Computed values

Within PBE, the (100) surface of LaCuOS (space group P4/nmm) (8.0 Å film) is found to have a surface energy of 0.67 J/m2.
The (110) surface of monoclinic GaAlO3 (space group C2/m) (8.7 Å film) was studied in PBEsol, where its electron affinity equals 4.11 eV.
Within PBE+D3(BJ), a sheet of CdBrI (space group P3m1) (4 layers) is found to have a mean distance to the nearest neighbour of 2.881 Å, a height between the outermost atoms of 23.08 Å and a mean spacing of the layers of 6.588 Å.
Within PBE, ScInO3 (space group C2/m, #12) is found to have a volume of 13.1 Å³/atom.